GeHf<sub>4</sub>S<sub>7</sub>Se<sub>3</sub> (P3m1, no. 156) was studied in LDA (remark: doubtful: it includes the strain energy of another functional's geometry), where its E<sub>form</sub> equals -1.32 eV per atom.
MnFe2PdNi2 (Pmmm) was studied in TASK (remark: not the ground state), where its net magnetic moment μ equals 1.91 Bohr magnetons per atom.
Within PBEsol, MnNiGa<sub>2</sub> (P4/mmm, no. 123) is found to have a magnetocrystalline anisotropy energy density (positive for an easy axis) of 1.405 MJ/m³, an element-resolved orbital moment for the most magnetic element of 0.018 μ_B, a Poisson's ratio (Voigt–Reuss–Hill average) of 0.309, a v<sub>L</sub> (polycrystal) of 5.498 km s⁻¹, a transverse acoustic velocity v<sub>T</sub> in polycrystalline form of 2.891 km s⁻¹ and a θ<sub>D</sub> from elastic constants of 417.5 K.
Within mBEEF, HfNb3C3Si (R3m) (remark: doubtful: it includes the strain energy of another functional's geometry) is found to have an E<sub>form</sub> of -0.62 eV per atom.
CoCr<sub>2</sub>Se<sub>4</sub> (C2/m, no. 12) (biaxial ε<sub>∥</sub> = +3%, (001) plane) was studied in MACE-MPA-0 (machine-learned potential), where its total energy per atom referenced to zero strain equals 10.88 meV atom⁻¹ and its ⟨σ<sub>∥</sub>⟩ (tension positive) equals 2.945 GPa.
C<sub>16</sub>H<sub>12</sub>S<sub>2</sub> (P2<sub>1</sub>, no. 4) was studied in LDA (remark: doubtful), where its CBM effective mass equals 5.98 m₀.
Mg<sub>2</sub>ScO<sub>4</sub> (I4/mmm, no. 139) was studied in MACE-MPA-0 (machine-learned potential) (remark: without LO-TO splitting), where its maximum zone-center phonon frequency (no LO-TO splitting) equals 680 cm⁻¹.
Within LDA, BaTiO<sub>3</sub> (Amm2, no. 38) is found to have a calculated smallest direct gap of 2.338 eV. Experimentally, BaTiO3 (tetragonal, P4mm) has a smallest direct gap of 3.05 eV (single crystal, 298 K, from k^2 extrapolation, optical absorption edge).
Within r2SCAN, Cr<sub>3</sub>Re<sub>4</sub> (I4/mmm, no. 139) is found to have a cell volume per atom of 13.3 Å³ per atom.
Mo<sub>3</sub>Au<sub>5</sub> (Cmmm, no. 65) (at a pressure of 6 GPa) was studied in r2SCAN, where its DOS within ~0.2 eV of E<sub>F</sub> equals 1.119 states/eV per atom.
ordered Hf<sub>0.25</sub>Ti<sub>0.75</sub>O<sub>2</sub> (Cm, no. 8) (biaxial ε<sub>∥</sub> = -2%, (100) plane) was studied in PBE0, where its calculated band gap equals 4.69 eV.
Within PET-OMat-S (machine-learned potential), Sr2Au10AlGa (P-4m2) (-2% uniaxial strain along [001]) is found to have a total energy per atom referenced to zero strain of 2.956 meV atom⁻¹ and a uniaxial stress σ (positive in tension) of -2.333 GPa.
Within r²SCAN+D3(BJ), SrSb<sub>4</sub>O<sub>6</sub>Br<sub>2</sub> (I4/mmm, no. 139) (biaxial ε<sub>∥</sub> = +0.75%, (001) plane) is found to have a total energy per atom referenced to zero strain of 1.207 meV atom⁻¹ and a ⟨σ<sub>∥</sub>⟩ (tension positive) of 1.445 GPa.
Cd<sub>5</sub>ZnS<sub>3</sub>Se<sub>3</sub> (P3m1, no. 156) (under biaxial strain of -2.25% in the (10-10) plane, other dimensions fixed) was studied in AM05, where its CBM effective mass equals 0.11 m₀.
Within HSE06+D3, C<sub>8</sub>H<sub>6</sub>N<sub>2</sub>O<sub>2</sub>S<sub>4</sub> (P-1, no. 2) (at a pressure of 1.5 GPa) is found to have a calculated band gap of 1.75 eV.
In<sub>2</sub>Al<sub>4</sub>P<sub>3</sub>Sb<sub>3</sub> (P3m1, no. 156) (biaxial ε<sub>∥</sub> = -1%, (0001) plane) was studied in PBEsol, where its total energy per atom referenced to zero strain equals 2.347 meV atom⁻¹ and its ⟨σ<sub>∥</sub>⟩ (tension positive) equals -1.269 GPa.
Within HSE06, alpha-Al ([001], [110] shear strain component = +2.25%) is found to have a calculated band gap of 0.00 eV. When unstrained Al (Fm-3m) is measured, the band gap is 0 eV (a metal, no gap).
Within HSE06, ZrTi<sub>2</sub>Pt<sub>3</sub>Si<sub>3</sub> (P3m1, no. 156) (biaxial ε<sub>∥</sub> = +2%, (0001) plane) is found to have a calculated smallest direct gap of 2.202 eV, a hole eff. mass (directional harmonic avg.) of 0.577 m₀, a total energy per atom referenced to zero strain of 13.71 meV atom⁻¹ and a ⟨σ<sub>∥</sub>⟩ (tension positive) of 6.331 GPa.
Within PET-MAD-S 1.6 (machine-learned potential), MgScPt<sub>2</sub>Ga<sub>2</sub> (P-3m1, no. 164) is found to have a C<sub>44</sub> of 35.12 GPa, a Poisson's ratio (Voigt–Reuss–Hill average) of 0.324, a v<sub>L</sub> (polycrystal) of 4.148 km s⁻¹, a transverse acoustic velocity v<sub>T</sub> in polycrystalline form of 2.116 km s⁻¹ and a θ<sub>D</sub> from elastic constants of 276.9 K.
Within PET-OMat-S (machine-learned potential), Ti<sub>3</sub>FeCu (Fmmm, no. 69) is found to have a shear modulus (VRH average) of 23.54 GPa, an isotropic Young's modulus in the Voigt–Reuss–Hill (VRH) scheme of 65.93 GPa, a Poisson's ratio (Voigt–Reuss–Hill average) of 0.400, a v<sub>L</sub> (polycrystal) of 4.975 km s⁻¹, a transverse acoustic velocity v<sub>T</sub> in polycrystalline form of 2.029 km s⁻¹ and a θ<sub>D</sub> from elastic constants of 275.6 K.
Within TASK, C<sub>6</sub>H<sub>9</sub>N<sub>3</sub>Te<sub>2</sub> (P2<sub>1</sub>, no. 4) is found to have a CBM effective mass of 0.91 m₀.
tetragonal PbTiO<sub>3</sub> (P4mm, no. 99) was studied in TASK, where its calculated smallest direct gap equals 4.035 eV.
MgCdSn2Sb4 (I-4) (on the lattice of MgZnSn2Sb4) was studied in HISS, where its calculated smallest direct gap equals 1.233 eV.
Si<sub>2</sub>H<sub>2</sub>Cl<sub>4</sub> (P2<sub>1</sub>/c, no. 14) (at a pressure of 4 GPa) was studied in HSE06+D3, where its calculated band gap equals 5.63 eV.
Sc4SiGe3 (Cm) was studied in PBEsol, where its θ<sub>D</sub> from elastic constants equals 464.5 K.
Within B1WC, Na<sub>3</sub>VTe<sub>4</sub> (P-43m, no. 215) is found to have a calculated smallest direct gap of 2.208 eV.
NaCdBr3 (R-3) was studied in PBEsol, where its cell volume per atom equals 28.7 Å³ per atom.
Within MACE-MPA-0 (machine-learned potential), RbKMoCl<sub>4</sub>Br<sub>2</sub> (C2, no. 5) (uniaxial strain ∥ [001]: -2.4%) is found to have a total energy per atom referenced to zero strain of 0.763 meV atom⁻¹ and a uniaxial stress σ (positive in tension) of -0.295 GPa.
AuHgGa<sub>2</sub> (Cmcm, no. 63) was studied in PBEsol, where its DOS within ~0.2 eV of E<sub>F</sub> equals 0.350 states/eV per atom.
C5H6N2O4 (P-1) (+1% biaxial strain in the (010) plane) was studied in r²SCAN+D3(BJ), where its total energy per atom referenced to zero strain equals 0.080 meV atom⁻¹ and its ⟨σ<sub>∥</sub>⟩ (tension positive) equals 0.204 GPa.
Within PBEsol, Sc<sub>3</sub>HfCo<sub>4</sub> (Pmmm, no. 47) (biaxial ε<sub>∥</sub> = -0.75%, (001) plane) is found to have a net magnetic moment μ of 0.15 Bohr magnetons per atom.
NiAg<sub>8</sub>In<sub>5</sub> (Amm2, no. 38) was studied in r2SCAN, where its cell volume per atom equals 18.6 Å³ per atom.